{"formula": "C", "sg": "Fd-3m", "case": "Al_i, in the q = -1 charge state", "xc": "HSE", "remark": "from a small supercell, whose images affect the defect strongly", "distance from Al to C (the nearest C) [Å]": 1.76, "stretching force constant between Al and C (the nearest C) [eV/Å²]": 28.7, "distance from Al to C (the 2nd nearest C) [Å]": 1.85, "stretching force constant between Al and C (the 2nd nearest C) [eV/Å²]": 15.6, "distance from Al to C (the 3rd nearest C) [Å]": 1.85, "stretching force constant between Al and C (the 3rd nearest C) [eV/Å²]": 17.2}